{"compound": "WMo6C7", "space_group": "P-6m2", "system": "-1.6% biaxial strain in the (11-20) plane", "method": "DFT (r2SCAN)", "density of states within about 0.4 eV of the Fermi energy [states/eV per atom]": 0.197, "energy difference ΔE with respect to the unstrained lattice [meV atom⁻¹]": 14.00, "average in-plane stress (tensile positive) [GPa]": -13.78}
{"compound": "Sn₄Ge₇Si", "space_group": "P3m1", "system": "+0.8% biaxial strain in the (0001) plane", "method": "DFT (PBE)", "density of states within about 0.4 eV of the Fermi energy [states/eV per atom]": 0.127}
{"compound": "titanium oxide (Ti₃O)", "space_group": "P312", "method": "DFT (PBE)", "density of states within about 0.4 eV of the Fermi energy [states/eV per atom]": 0.631}
{"compound": "Nb2WMoSe8", "space_group": "Pmm2", "system": "-0.5% biaxial strain in the (010) plane", "method": "rev-vdW-DF2", "density of states within about 0.4 eV of the Fermi energy [states/eV per atom]": 0.560, "energy difference ΔE with respect to the unstrained lattice [meV atom⁻¹]": 0.681, "average in-plane stress (tensile positive) [GPa]": -1.022}
{"compound": "TiTaNbAl₉ intermetallic", "space_group": "Fmm2", "method": "DFT (PBE)", "density of states within about 0.4 eV of the Fermi energy [states/eV per atom]": 0.275}
{"compound": "Hf₂GeSiTe₈", "space_group": "Pmmm", "method": "DFT (PBEsol)", "density of states within about 0.4 eV of the Fermi energy [states/eV per atom]": 0.598}
{"compound": "Y₂CuGa₈ intermetallic", "space_group": "P4/mmm", "method": "DFT-LDA", "density of states within about 0.4 eV of the Fermi energy [states/eV per atom]": 0.371}
{"compound": "CoNi₂Al₃ intermetallic", "space_group": "P4/mmm", "system": "+2% biaxial strain in the (001) plane", "method": "DFT (r2SCAN)", "density of states within about 0.4 eV of the Fermi energy [states/eV per atom]": 0.398, "spin polarisation near the Fermi level [%]": 3.57, "max. atomic spin moment ms [Bohr magnetons]": 0.770}
{"compound": "Hf2S2SeTe", "space_group": "Pm", "system": "-0.5% uniaxial strain along [010]", "method": "PBE+D3(BJ)", "remark": "doubtful: the average over energy may be far from the value at the Fermi level itself, and can even change the other way", "density of states within about 0.4 eV of the Fermi energy [states/eV per atom]": 0.328}
{"compound": "bct Sn", "space_group": "I4/mmm", "method": "DFT (PBE)", "density of states within about 0.4 eV of the Fermi energy [states/eV per atom]": 0.555, "total energy relative to the beta-tin structure [meV atom⁻¹]": 17.47}
{"compound": "RuCoNi2Si8", "space_group": "P4mm", "system": "+1% biaxial strain in the (001) plane, other dimensions held", "method": "DFT (PBE)", "density of states within about 0.4 eV of the Fermi energy [states/eV per atom]": 0.308, "energy difference ΔE with respect to the unstrained lattice [meV atom⁻¹]": 2.736, "average in-plane stress (tensile positive) [GPa]": 3.070}
{"compound": "CoAg", "space_group": "R-3m", "system": "spins alternating (10-11) planes", "method": "DFT (PBEsol)", "density of states within about 0.4 eV of the Fermi energy [states/eV per atom]": 1.552, "max. atomic spin moment ms [Bohr magnetons]": 1.510, "energy difference ΔE relative to the calculation started from ferromagnetic (FM) order [meV per Co atom]": 174.3}
{"compound": "tantalum niobium titanium carbide (Ta₂Nb₃TiC₆)", "space_group": "Pm", "system": "-3.6% uniaxial strain along [010]", "method": "DFT (r2SCAN)", "density of states within about 0.4 eV of the Fermi energy [states/eV per atom]": 0.323, "energy difference ΔE with respect to the unstrained lattice [meV atom⁻¹]": 25.43, "uniaxial stress (tension positive) [GPa]": -20.21}
{"compound": "WMo2ReS8", "space_group": "Pmm2", "system": "-0.75% uniaxial strain along [001]", "method": "optB88-vdW", "remark": "doubtful: the average over energy may be far from the value at the Fermi level itself, and can even change the other way", "density of states within about 0.4 eV of the Fermi energy [states/eV per atom]": 0.240}
{"compound": "La₂IrIn₈ intermetallic", "space_group": "P4/mmm", "method": "AM05", "density of states within about 0.4 eV of the Fermi energy [states/eV per atom]": 0.417}
{"compound": "orthorhombic Co₂P", "method": "DFT (PBEsol)", "remark": "doubtful", "density of states within about 0.4 eV of the Fermi energy [states/eV per atom]": 0.926}
{"compound": "Hf₄CN₃", "space_group": "C2/m", "system": "C2/m order with 42% unlike pairs", "method": "DFT (PBEsol)", "density of states within about 0.4 eV of the Fermi energy [states/eV per atom]": 0.250, "energy per atom referenced to the C2/m-ordered phase with 46% unlike pairs [meV atom⁻¹]": 4.784}
{"compound": "RhCu₃Al₈ intermetallic", "space_group": "C2", "method": "DFT (PBE)", "density of states within about 0.4 eV of the Fermi energy [states/eV per atom]": 0.363}
{"compound": "GeGa₄Te₇", "space_group": "P3̄m1", "method": "r2SCAN+D3(BJ)", "density of states within about 0.4 eV of the Fermi energy [states/eV per atom]": 0.393}
{"compound": "SnSi₇C₄Ge₄", "space_group": "P3m1", "system": "+1.6% biaxial strain in the (0001) plane", "method": "GFN1-xTB (tight binding)", "density of states within about 0.4 eV of the Fermi energy [states/eV per atom]": 0.066, "energy difference ΔE with respect to the unstrained lattice [meV atom⁻¹]": 5.358, "average in-plane stress (tensile positive) [GPa]": 3.130}
{"compound": "Ta₂Mo₂SSe₇", "space_group": "P3m1", "method": "DFT (PBE)", "density of states within about 0.4 eV of the Fermi energy [states/eV per atom]": 0.351}
{"compound": "rock-salt AlSb", "space_group": "Fm-3m", "method": "DFT (PBEsol)", "density of states within about 0.4 eV of the Fermi energy [states/eV per atom]": 0.514, "energy relative to zinc blende [meV atom⁻¹]": 146.2}
{"compound": "hafnium niobium titanium oxide (Hf₂NbTiO₈)", "space_group": "P4̄2m", "method": "DFT (PBEsol)", "remark": "doubtful: the run may have ended in a false, metastable or unconverged electronic or spin state", "density of states within about 0.4 eV of the Fermi energy [states/eV per atom]": 0.369, "max. atomic spin moment ms [Bohr magnetons]": 0.001}
{"compound": "IrV2NbO8", "space_group": "C2/m", "method": "SCAN", "density of states within about 0.4 eV of the Fermi energy [states/eV per atom]": 0.288, "spin polarisation near the Fermi level [%]": 93.95, "max. atomic spin moment ms [Bohr magnetons]": 1.153}
{"compound": "titanium ruthenium oxide (TiRu₃O₈)", "space_group": "P2/m", "method": "DFT (PBE)", "density of states within about 0.4 eV of the Fermi energy [states/eV per atom]": 0.587}
{"compound": "Nb₃Pt₂Al₇ intermetallic", "space_group": "Fmmm", "system": "on the lattice of Nb3Ni2Al7", "method": "DFT (PBE)", "density of states within about 0.4 eV of the Fermi energy [states/eV per atom]": 0.661}
{"compound": "Ta₂NbPSe₁₀", "space_group": "Pmm2", "method": "DFT (PBEsol)", "density of states within about 0.4 eV of the Fermi energy [states/eV per atom]": 0.485}
{"compound": "niobium tungsten molybdenum sulfide (Nb₂WMoS₈)", "space_group": "Pmm2", "system": "+2% uniaxial strain along [100]", "method": "DFT-LDA", "remark": "doubtful", "density of states within about 0.4 eV of the Fermi energy [states/eV per atom]": 0.441}
{"compound": "Sn4Ta4C5Ge3", "space_group": "P3m1", "method": "optB88-vdW", "density of states within about 0.4 eV of the Fermi energy [states/eV per atom]": 0.553}
{"compound": "cobalt sulfide (Co₃S₄)", "space_group": "Fd3̄m", "method": "WC", "density of states within about 0.4 eV of the Fermi energy [states/eV per atom]": 0.673}
{"compound": "ZrCo₆Ge₃Si₃", "space_group": "P6̄m2", "method": "DFT-LDA", "density of states within about 0.4 eV of the Fermi energy [states/eV per atom]": 0.664}
{"compound": "Cu2SSe", "space_group": "P3m1", "system": "-0.75% biaxial strain in the (0001) plane", "method": "vdW-DF2", "density of states within about 0.4 eV of the Fermi energy [states/eV per atom]": 0.301}